DFT results

DFT (r2SCAN) predicts that an O atom (bonded to 2 Ga and 1 Zn; 3.51 Å from the defect) at interstitial H (charge -1; as H on metal; nearest metals In at 1.8 Å, Zn at 2.5 Å, Ga at 2.9 Å, In at 3.1 Å and Ga at 3.1 Å) in amorphous InGaZnO₄ quenched at 3 K/ps (remark: not checked against measurements; a learned potential made the glass; usually not the lowest form at this charge; includes a lasting rearrangement of the glass; without the cell's charged background, about 0.2 eV higher per unit of positive charge; with the core hole its sign may differ) has an initial-state O 1s core-level binding energy shift relative to the O average in the defect-free film of -0.08 eV and an initial-state O 1s core-level binding energy shift relative to the same atom in the defect-free structure of 0.03 eV.
DFT (r2SCAN) predicts that an O atom (bonded to 1 In and 2 Ga; 2.56 Å from the defect) at an O vacancy (charge +2; the missing O was bonded to 1 In and 2 Ga; nearest metals Ga at 2.1 Å, Ga at 2.4 Å, In at 2.5 Å, Ga at 3.6 Å and Ga at 3.6 Å) in amorphous oxide of In and Ga in the atomic ratio 1:5 (remark: not checked against measurements; a learned potential made the glass; includes a lasting rearrangement of the glass; without the cell's charged background, about 0.2 eV higher per unit of positive charge; with the core hole its sign may differ) has an initial-state O 1s core-level binding energy shift relative to the O average in the defect-free film of -0.23 eV and an initial-state O 1s core-level binding energy shift relative to the same atom in the defect-free structure of -0.14 eV.